Computed values

[DFT-r2SCAN] MgMnCoPt (P-42m), +1% biaxial strain in the (100) plane: lattice constant c = 6.235 Å, density = 9.709 g/cm³, mean distance to the nearest neighbour = 2.603 Å, shortest distance from Mn to its first shell of neighbours = 2.552 Å, longest distance from Mn to its first shell of neighbours = 3.274 Å, strain normal to the (100) plane = -1.237 %
[DFT-r2SCAN] tetragonal indium(II) telluride (No. 140), ε_biax = -2.4% in the (100) plane: lattice constant c = 7.035 Å, density = 6.207 g/cm³, mean distance to the nearest neighbour = 2.994 Å, shortest distance from Te to its first shell of neighbours = 2.819 Å, longest distance from Te to its first shell of neighbours = 2.819 Å, strain normal to the (100) plane = 2.176 % [experimental value: unstrained InTe (B37, I4/mcm): a = 8.444, c = 7.136 Å; unstrained InTe (I4/mcm): density 6.29 g/cm³ (298 K)]
[r2SCAN+D3(BJ)] Hf3S5Te (P3m1) (remark: doubtful): lattice constant c = 18.14 Å
[DFT-HSE06] ScInS2 (P63/mmc), +1% biaxial strain in the (10-10) plane: lattice constant c = 15.09 Å, density = 4.055 g/cm³, mean distance to the nearest neighbour = 2.731 Å, shortest distance from In to its first shell of neighbours = 3.166 Å, longest distance from In to its first shell of neighbours = 3.193 Å, strain normal to the (10-10) plane = -0.568 %